Computed values

| crystal | space group | system | functional | remark | result |
|---|---|---|---|---|---|
| D022 vanadium trialuminide | I4/mmm, No. 139 | Strukturbericht D0_22, monocrystalline, zero surface specularity, mean over crystallographic orientations | r2SCAN + a Boltzmann size-effect model | not checked against measurements; its bulk resistivity comes from a calculation that missed its lab check | square-wire resistivity at 295 K and 5 nm linewidth 248 μΩ cm; square-wire resistivity at 295 K and 10 nm linewidth 148 μΩ cm; square-wire resistivity at 295 K and 20 nm linewidth 94.8 μΩ cm; square-wire resistivity at 295 K and 50 nm linewidth 59.6 μΩ cm |
| fluorite-type AuGa₂ | - | single-crystalline, specularity parameter p = 0, average over crystal orientations | PBEsol + a Boltzmann size-effect model | not checked against measurements; its bulk resistivity comes from a calculation that missed its lab check | square-wire resistivity at 295 K and 5 nm linewidth 29.9 μΩ cm; square-wire resistivity at 295 K and 10 nm linewidth 19.6 μΩ cm; square-wire resistivity at 295 K and 20 nm linewidth 14.4 μΩ cm; square-wire resistivity at 295 K and 50 nm linewidth 11.3 μΩ cm |
| Nb₂AlC MAX phase | - | single-crystalline, specularity parameter p = 0, average over crystal orientations | RPBE + a Boltzmann size-effect model | not checked against measurements; its bulk resistivity comes from a calculation that missed its lab check | square-wire resistivity at 295 K and 5 nm linewidth 72.3 μΩ cm; square-wire resistivity at 295 K and 10 nm linewidth 50.2 μΩ cm; square-wire resistivity at 295 K and 20 nm linewidth 39.1 μΩ cm; square-wire resistivity at 295 K and 50 nm linewidth 32.7 μΩ cm |
| L12 Ag₃In | - | single-crystalline, specularity parameter p = 0, average over crystal orientations | RPBE + a Boltzmann size-effect model | not checked against measurements; its bulk resistivity comes from a calculation that missed its lab check | square-wire resistivity at 295 K and 5 nm linewidth 26.0 μΩ cm; square-wire resistivity at 295 K and 10 nm linewidth 16.4 μΩ cm; square-wire resistivity at 295 K and 20 nm linewidth 11.5 μΩ cm; square-wire resistivity at 295 K and 50 nm linewidth 8.58 μΩ cm |
| hexagonal SrNi₂Ge | P6₃/mmc, No. 194 | single-crystalline, specularity parameter p = 0, average over crystal orientations | r2SCAN + a Boltzmann size-effect model | not checked against measurements; its bulk resistivity comes from a calculation that missed its lab check | square-wire resistivity at 295 K and 5 nm linewidth 141 μΩ cm; square-wire resistivity at 295 K and 10 nm linewidth 86.1 μΩ cm; square-wire resistivity at 295 K and 20 nm linewidth 59.4 μΩ cm; square-wire resistivity at 295 K and 50 nm linewidth 44.5 μΩ cm |
| BaAg5 | P6/mmm | averaged over orientations, single crystal with fully diffuse surfaces | r2SCAN + a Boltzmann size-effect model | not checked against measurements; its bulk resistivity comes from a calculation that missed its lab check | square-wire resistivity at 295 K and 5 nm linewidth 67.6 μΩ cm; square-wire resistivity at 295 K and 10 nm linewidth 48.2 μΩ cm; square-wire resistivity at 295 K and 20 nm linewidth 38.4 μΩ cm; square-wire resistivity at 295 K and 50 nm linewidth 32.8 μΩ cm |
| Cu2Al3 | P-3m1 | (10-10) top surface, current in that plane and perpendicular to [-12-10], single crystal with fully diffuse surfaces | r2SCAN + a Boltzmann size-effect model | not checked against measurements; its bulk resistivity comes from a calculation that missed its lab check | square-wire resistivity at 295 K and 5 nm linewidth 40.3 μΩ cm; square-wire resistivity at 295 K and 10 nm linewidth 24.3 μΩ cm; square-wire resistivity at 295 K and 20 nm linewidth 16.0 μΩ cm |
| tetragonal YPd₂Si₂ | I4/mmm, No. 139 | J ∥ [010] on (100), single crystal, Fuchs-Sondheimer-type diffuse surfaces with p = 0 | r2SCAN + a Boltzmann size-effect model | not checked against measurements; its bulk resistivity comes from a calculation that missed its lab check | square-wire resistivity at 295 K and 5 nm linewidth 55.6 μΩ cm; square-wire resistivity at 295 K and 10 nm linewidth 37.7 μΩ cm; square-wire resistivity at 295 K and 20 nm linewidth 28.8 μΩ cm |
| hexagonal SrAu₅ | P6/mmm, No. 191 | single-crystalline, specularity parameter p = 0, average over crystal orientations | RPBE + a Boltzmann size-effect model | not checked against measurements; its bulk resistivity comes from a calculation that missed its lab check | square-wire resistivity at 295 K and 5 nm linewidth 46.6 μΩ cm; square-wire resistivity at 295 K and 10 nm linewidth 32.0 μΩ cm; square-wire resistivity at 295 K and 20 nm linewidth 24.8 μΩ cm; square-wire resistivity at 295 K and 50 nm linewidth 20.6 μΩ cm |
| orthorhombic Ru₂Si | Pnma, No. 62 | J ⟂ [100] within the (011) surface plane, single crystal, Fuchs-Sondheimer-type diffuse surfaces with p = 0 | r2SCAN + a Boltzmann size-effect model | not checked against measurements; its bulk resistivity comes from a calculation that missed its lab check | square-wire resistivity at 295 K and 5 nm linewidth 65.2 μΩ cm; square-wire resistivity at 295 K and 10 nm linewidth 53.1 μΩ cm; square-wire resistivity at 295 K and 20 nm linewidth 47.2 μΩ cm |
| cubic Cu₂ScAl | Fm-3m, No. 225 | J ⟂ [110] within the (001) surface plane, single crystal, Fuchs-Sondheimer-type diffuse surfaces with p = 0 | r2SCAN + a Boltzmann size-effect model | not checked against measurements; its bulk resistivity comes from a calculation that missed its lab check | square-wire resistivity at 295 K and 5 nm linewidth 42.3 μΩ cm; square-wire resistivity at 295 K and 10 nm linewidth 27.2 μΩ cm; square-wire resistivity at 295 K and 20 nm linewidth 19.8 μΩ cm |
| fluorite-type PtAl2 | Fm-3m | averaged over orientations, single crystal with fully diffuse surfaces | r2SCAN + a Boltzmann size-effect model | not checked against measurements; its bulk resistivity comes from a calculation that missed its lab check | square-wire resistivity at 295 K and 5 nm linewidth 22.8 μΩ cm; square-wire resistivity at 295 K and 10 nm linewidth 14.7 μΩ cm; square-wire resistivity at 295 K and 20 nm linewidth 10.6 μΩ cm; square-wire resistivity at 295 K and 50 nm linewidth 8.21 μΩ cm |
| cubic ScRu₃C | Pm-3m, No. 221 | single-crystalline, specularity parameter p = 0, average over crystal orientations | RPBE + a Boltzmann size-effect model | not checked against measurements; its bulk resistivity comes from a calculation that missed its lab check | square-wire resistivity at 295 K and 5 nm linewidth 46.2 μΩ cm; square-wire resistivity at 295 K and 10 nm linewidth 32.6 μΩ cm; square-wire resistivity at 295 K and 20 nm linewidth 25.7 μΩ cm; square-wire resistivity at 295 K and 50 nm linewidth 21.7 μΩ cm |
| orthorhombic TaPd₂ | Immm, No. 71 | J ⟂ [010] within the (100) surface plane, single crystal, Fuchs-Sondheimer-type diffuse surfaces with p = 0 | r2SCAN + a Boltzmann size-effect model | not checked against measurements; its bulk resistivity comes from a calculation that missed its lab check | square-wire resistivity at 295 K and 5 nm linewidth 74.1 μΩ cm; square-wire resistivity at 295 K and 10 nm linewidth 53.1 μΩ cm; square-wire resistivity at 295 K and 20 nm linewidth 41.6 μΩ cm |
| L12 PdCu₃ | Pm-3m, No. 221 | J ∥ [001] on (110), single crystal, Fuchs-Sondheimer-type diffuse surfaces with p = 0 | r2SCAN + a Boltzmann size-effect model | not checked against measurements; its bulk resistivity comes from a calculation that missed its lab check | square-wire resistivity at 295 K and 5 nm linewidth 19.4 μΩ cm; square-wire resistivity at 295 K and 10 nm linewidth 11.0 μΩ cm; square-wire resistivity at 295 K and 20 nm linewidth 6.82 μΩ cm |
| rhombohedral Ca₂Pd₃Ge | R-3m, No. 166 | J ⟂ [01-1-1] within the (10-11) surface plane, single crystal, Fuchs-Sondheimer-type diffuse surfaces with p = 0 | r2SCAN + a Boltzmann size-effect model | not checked against measurements; its bulk resistivity comes from a calculation that missed its lab check | square-wire resistivity at 295 K and 5 nm linewidth 68.0 μΩ cm; square-wire resistivity at 295 K and 10 nm linewidth 41.4 μΩ cm; square-wire resistivity at 295 K and 20 nm linewidth 27.9 μΩ cm |
| L21 ScNi₂In | - | J ∥ [10-1] on (111), single crystal, Fuchs-Sondheimer-type diffuse surfaces with p = 0 | r2SCAN + a Boltzmann size-effect model | not checked against measurements; its bulk resistivity comes from a calculation that missed its lab check | square-wire resistivity at 295 K and 5 nm linewidth 36.2 μΩ cm; square-wire resistivity at 295 K and 10 nm linewidth 24.9 μΩ cm; square-wire resistivity at 295 K and 20 nm linewidth 19.5 μΩ cm |
| full-Heusler LiIrGa₂ | - | J ⟂ [110] within the (001) surface plane, single crystal, Fuchs-Sondheimer-type diffuse surfaces with p = 0 | r2SCAN + a Boltzmann size-effect model | not checked against measurements; its bulk resistivity comes from a calculation that missed its lab check | square-wire resistivity at 295 K and 5 nm linewidth 33.6 μΩ cm; square-wire resistivity at 295 K and 10 nm linewidth 25.3 μΩ cm; square-wire resistivity at 295 K and 20 nm linewidth 21.2 μΩ cm |
| ε1-copper germanide | Pmmn, No. 59 | top-surface normal (100), J ∥ [001], single crystal, p = 0, b > a setting | r2SCAN + a Boltzmann size-effect model | not checked against measurements; its bulk resistivity comes from a calculation that missed its lab check | square-wire resistivity at 295 K and 5 nm linewidth 33.5 μΩ cm; square-wire resistivity at 295 K and 10 nm linewidth 21.2 μΩ cm; square-wire resistivity at 295 K and 20 nm linewidth 15.0 μΩ cm |
| φ-AgIn₂ | - | J ∥ [1-11] on (110), single crystal, Fuchs-Sondheimer-type diffuse surfaces with p = 0 | r2SCAN + a Boltzmann size-effect model | not checked against measurements; its bulk resistivity comes from a calculation that missed its lab check | square-wire resistivity at 295 K and 5 nm linewidth 27.0 μΩ cm; square-wire resistivity at 295 K and 10 nm linewidth 20.0 μΩ cm; square-wire resistivity at 295 K and 20 nm linewidth 16.4 μΩ cm |
| trigonal Ni₂In₃ | P-3m1, No. 164 | J ⟂ [11-20] within the (0001) surface plane, single crystal, Fuchs-Sondheimer-type diffuse surfaces with p = 0 | r2SCAN + a Boltzmann size-effect model | not checked against measurements; its bulk resistivity comes from a calculation that missed its lab check | square-wire resistivity at 295 K and 5 nm linewidth 28.4 μΩ cm; square-wire resistivity at 295 K and 10 nm linewidth 17.4 μΩ cm; square-wire resistivity at 295 K and 20 nm linewidth 11.8 μΩ cm |
| D0a MoNi₃ | - | top surface (100), transport within that plane at right angles to [001], monocrystalline, completely diffuse boundary scattering, cell chosen with a < b | r2SCAN + a Boltzmann size-effect model | not checked against measurements; its bulk resistivity comes from a calculation that missed its lab check | square-wire resistivity at 295 K and 5 nm linewidth 15.9 μΩ cm; square-wire resistivity at 295 K and 10 nm linewidth 12.9 μΩ cm; square-wire resistivity at 295 K and 20 nm linewidth 11.4 μΩ cm |
| orthorhombic Ti₃B₄ | Immm, No. 71 | single-crystalline, specularity parameter p = 0, average over crystal orientations | RPBE + a Boltzmann size-effect model | not checked against measurements; its bulk resistivity comes from a calculation that missed its lab check | square-wire resistivity at 295 K and 5 nm linewidth 50.2 μΩ cm; square-wire resistivity at 295 K and 10 nm linewidth 32.8 μΩ cm; square-wire resistivity at 295 K and 20 nm linewidth 24.0 μΩ cm; square-wire resistivity at 295 K and 50 nm linewidth 18.8 μΩ cm |
| C49 zirconium disilicide | - | J ∥ [001] on (110), single crystal, Fuchs-Sondheimer-type diffuse surfaces with p = 0 | r2SCAN + a Boltzmann size-effect model | not checked against measurements; its bulk resistivity comes from a calculation that missed its lab check | square-wire resistivity at 295 K and 5 nm linewidth 43.7 μΩ cm; square-wire resistivity at 295 K and 10 nm linewidth 28.1 μΩ cm; square-wire resistivity at 295 K and 20 nm linewidth 20.0 μΩ cm |